| compound | space group | case | functional | remark | result | experiment |
|---|---|---|---|---|---|---|
| KLiBe2As2 | P-3m1 | - | GGA-PBEsol | - | single-crystal elastic constant C13 21.92 GPa; single-crystal elastic constant C33 26.73 GPa; single-crystal elastic constant C44 23.43 GPa; ν_VRH 0.187; aggregate compressional wave velocity V_P 5.021 km/s; v_t (polycrystal) 3.115 km/s | - |
| Ti3ZnCu2Ga6 | C2/m, no. 12 | - | r²SCAN | - | formation energy per atom -0.42 eV atom⁻¹ | - |
| rock-salt magnesium selenide | - | - | AM05 | doubtful: it includes the strain energy of another functional's geometry | ΔE relative to the NiAs-type structure -7.07 meV/atom | - |
| Ca8N2Bi2TeSe | Amm2, no. 38 | - | GGA-PBEsol | doubtful | average electronic part of the relative permittivity 8.942; directionally averaged long-wavelength refractive index 2.990 | - |
| Lu2RuNi3 | R-3m, no. 166 | (10-10)-plane biaxial strain: -3.6% | r²SCAN | - | calculated bandgap 0.00 eV | - |
| Mo3VSi4 | Pmmm, no. 47 | - | HSE | - | volume per atom 13.8 A^3/atom | - |
| Cu2InCoSe4 | I-42m | - | r²SCAN | - | average DOS within approximately ±0.2 eV of the Fermi level 0.469 states/eV per atom; spin polarization near the Fermi level 44.19 %; maximum local spin moment 2.233 μB | - |
| BaWO3 | Pm-3m, no. 221 | - | r²SCAN | - | average DOS within approximately ±0.4 eV of the Fermi level 0.348 states/eV per atom | - |
| Au3AsSe4 | I-42m, no. 121 | - | r²SCAN | - | average DOS within approximately ±0.4 eV of the Fermi level 0.416 states/eV per atom; maximum zone-centre phonon frequency ω_max of the modelled cell 200.8 cm-1 | - |
| Pb6S5 | C2/m, no. 12 | ε_biax = +2% in the (001) plane, all other strains zero | HISS | - | strain-induced change in total energy 6.584 meV/atom; average in-plane stress (tensile positive) 1.886 GPa | - |
| AgTl2AlF6 | Fm-3m | - | GGA-PBEsol | - | formation energy per atom -2.28 eV atom⁻¹ | - |
| In5Cu | P-3m1, no. 164 | - | PET-MAD-S 1.6 (machine-learned potential) | without LO-TO splitting | highest-frequency Γ mode without LO–TO splitting 179 cm-1 | - |
| IrRh2Al3 | P4/mmm | - | TPSS | - | average DOS within approximately ±0.2 eV of the Fermi level 0.282 states/eV per atom | - |
| Mo3Ru | P4/mmm, no. 123 | using the Ta3Ru cell parameters | DFT-LDA | - | calculated bandgap 0.00 eV | unstrained Mo3Ru (A15, Pm-3n): band gap 0 eV (a metal, no gap) |
| Cs2Al2As2S | C2/m, no. 12 | - | PET-OMAD-S (machine-learned potential) | - | volume per atom 28.7 A^3/atom | - |
| BeCd4S2Se3 | R3m, no. 160 | - | DSH+SOC | - | calculated bandgap 1.94 eV | - |